Simulation summary

DFT-r2SCAN gives RbYTl<sub>2</sub>I<sub>6</sub> (space group R3) a bulk modulus B<sub>0</sub> of 12 GPa. DFT (LDA) predicts that a (001) slab of BiF<sub>2</sub>Cl (film thickness ~14 Å, plane indexed on the ordered lattice, H replacing the outermost F atoms) has an ionization potential (IP) of 5.97 eV. GAM gives the (10-10) surface of CrRh2 (space group P63/mmc) (9.2 Å film) (remark: doubtful: it includes the strain energy of another functional's geometry) a surface energy of 2.17 J/m^2. MACE-MPA-0 (machine-learned potential) predicts that Sc<sub>5</sub>IrIn<sub>4</sub> (space group P4/mmm) has a bulk modulus B<sub>0</sub> of 71 GPa. TPSSh predicts that Y3Sc4AlN8 (space group P2) has a calculated maximum bandgap in the neighbourhood of the Fermi energy of 0.788 eV and a calculated highest occupied to lowest unoccupied eigenvalue gap of 0.788 eV. r2SCAN+rVV10 gives Mg<sub>2</sub>MnCl<sub>6</sub> (space group C2/m) a magnetic moment of 0.56 μB/atom. HISS predicts that RbKSe<sub>5</sub> (0 1 0) (space group Cm) (21.0 Å thick layer) (remark: doubtful: it includes the strain energy of another functional's geometry) has a surface energy of 0.16 J/m^2. SevenNet-0 (machine-learned potential) gives Ba<sub>2</sub>ZnAsBi (space group P2<sub>1</sub>/m) a Θ<sub>D</sub> (elastic) of 141.4 K. PET-MAD-S 1.6 (machine-learned potential) predicts that Au<sub>4</sub>Li<sub>2</sub>Pd (space group Immm) has a Voigt–Reuss–Hill shear modulus of 25.67 GPa, an aggregate Young's modulus Y (VRH) of 70.85 GPa, a max. Γ phonon freq. (computed cell) of 331.2 1/cm, a ΔH<sub>mix</sub> relative to Au<sub>4</sub>Li<sub>3</sub> (Immm) and Au<sub>4</sub>Pd<sub>3</sub> (Immm) of -17.81 meV atom⁻¹, a Voigt-Reuss-Hill Poisson ratio ν<sub>VRH</sub> of 0.380 and a polycrystalline P-wave velocity of 3.141 km s⁻¹. PET-MAD-S 1.6 (machine-learned potential) predicts that PbSnPo<sub>2</sub> (space group R-3m) has a lowest optical-branch frequency at the BZ center (negative for an imaginary mode) of -26.98 1/cm. MS-B86bl predicts that CaC6 (space group P63/mmc) has an electronic density of states near the Fermi level (within about 0.4 eV) of 0.189 states/eV per atom. DFT-PBEsol gives BaPdCuSb<sub>2</sub> (1 0 0) (space group P4/nmm) (4.7 Å thick layer) a surface energy of 0.71 J/m^2. r2SCAN+SOC predicts that a neutral Ti vacancy (site 2 of 3) in Ti3Ta2Al2C3 (space group R3m) (40-atom cell, from the pure elements) (remark: doubtful: it includes the strain energy of another functional's geometry) has a defect formation energy of 4.94 eV. DFT-r2SCAN gives a rhodium substitutional on iridium in La<sub>3</sub>IrO<sub>7</sub> (space group Cmcm) (1 in every 4 substituted) a substitution energy E<sub>sub</sub> of 0.18 eV. evGW@r2SCAN gives S substituting for O in CaB2SiO6 (space group R-3) (4.17% S) a calculated maximum bandgap in the neighbourhood of the Fermi energy of 7.766 eV and a calculated highest occupied to lowest unoccupied eigenvalue gap of 7.766 eV. HSEsol gives Ga<sub>2</sub>PAs (space group P2<sub>1</sub>/m) a CBM effective mass of 0.22 mₑ. SevenNet-0 (machine-learned potential) predicts that a silver substitutional on mercury in Mg<sub>3</sub>HgZn<sub>2</sub>Te<sub>6</sub> (space group P3m1) (1 in every 4 substituted) has a substitution energy E<sub>sub</sub> of 0.11 eV. DFT-r2SCAN gives MoFe<sub>2</sub>Pt<sub>3</sub> (1 1 0) (space group P4/mmm) (3.8 Å thick layer) a magnetic moment of 1.26 μB/atom. DFT-r2SCAN predicts that a tin substitutional on silicon in Hf<sub>5</sub>Si<sub>3</sub> (space group P6<sub>3</sub>/mcm) (1 in every 18 substituted) has a lattice constant a of 7.890 Å, a c-axis length of 5.496 Å, an average distance from the dopant site to its 11 nearest neighbors of 2.960 Å and a relative variation of the volume per atom of 1.084 %. PET-OMAD-S (machine-learned potential) gives CaZnAs (0 1 0) (space group C2/m) (10.5 Å thick layer) a surface energy of 0.65 J/m^2. HISS gives the neutral carbon vacancy (site 1 of 4) in Ge<sub>7</sub>SiC<sub>4</sub> (space group P3m1) (36-atom host supercell) an electronic density of states near the Fermi level (within about 0.4 eV) of 0.106 states/eV per atom. DFT-PBEsol predicts that TiNi2ZnAl4 (space group C2/m) has an electronic density of states near the Fermi level (within about 0.4 eV) of 0.423 states/eV per atom. HSE03 gives Ba<sub>3</sub>Mg<sub>2</sub>In<sub>7</sub> (space group R-3m) an electronic density of states near the Fermi level (within about 0.4 eV) of 0.420 states/eV per atom. evGW@r2SCAN gives InAlSe<sub>3</sub> (space group Cmc2<sub>1</sub>) a calculated maximum bandgap in the neighbourhood of the Fermi energy of 2.208 eV and a calculated highest occupied to lowest unoccupied eigenvalue gap of 2.208 eV. DFT-r2SCAN gives FePd<sub>3</sub> (space group C2/m) an electronic density of states near the Fermi level (within about 0.4 eV) of 0.657 states/eV per atom, a degree of spin polarisation around E<sub>F</sub> of -40.44 % and a maximum spin magnetic moment on a single atom of 3.570 Bohr magnetons. As measured, FePd3 (Cu3Au type, Pm-3m) has an ordered moment of 2.7 μB (for Fe). DFT-r2SCAN gives a chlorine substitutional on sulfur in zirconium monosulfide (space group P4/nmm) (1 in every 16 substituted) a lattice constant a of 3.593 Å, a c-axis length of 5.602 Å, an average distance from the dopant site to its 6 nearest neighbors of 2.802 Å and a relative variation of the volume per atom of 0.505 %. HISS predicts that tungsten dinitride (10-11) (space group P6<sub>4</sub>22) (15.8 Å thick layer) has a calculated smallest direct gap of 1.293 eV. SevenNet-0 (machine-learned potential) gives Sc4PdZnGa2 (space group R-3m) a Voigt–Reuss–Hill shear modulus of 13.91 GPa, an aggregate Young's modulus Y (VRH) of 39.44 GPa, an elastic constant C<sub>11</sub> of 99.54 GPa, an elastic constant C<sub>12</sub> of 69.51 GPa, an elastic constant C<sub>13</sub> of 66.83 GPa and an elastic constant C<sub>33</sub> of 113.6 GPa. N12 gives Yb<sub>3</sub>Cu<sub>4</sub>Si<sub>4</sub> (space group C2/m) an electronic density of states near the Fermi level (within about 0.4 eV) of 0.491 states/eV per atom. DFT-r2SCAN predicts that a neutral chromium antisite on the antimony site in CrMnSb<sub>2</sub>O<sub>8</sub> (space group Cmmm) (24-atom host supercell) (remark: not the ground state) has an average nearest-neighbor outward relaxation at the defect site of 0.005 Å and a maximum host-atom displacement of 0.076 Å. rVV10 gives Te substituting for Sb in Ge2SbS3 (space group P-1) (1 in 6) an electronic density of states near the Fermi level (within about 0.4 eV) of 0.194 states/eV per atom. DFT-HSE06 predicts that a gold substitutional on silicon in silicon dioxide (space group P6<sub>3</sub>22) (1 in every 12 substituted) has a calculated maximum bandgap in the neighbourhood of the Fermi energy of 3.761 eV, a calculated highest occupied to lowest unoccupied eigenvalue gap of 1.863 eV, a M<sub>tot</sub> per cell of 3 Bohr magnetons and a maximum spin magnetic moment on a single atom of 1.035 Bohr magnetons. Measurements on undoped SiO2 (phase not stated) find a band gap of 9.0 eV (300 K).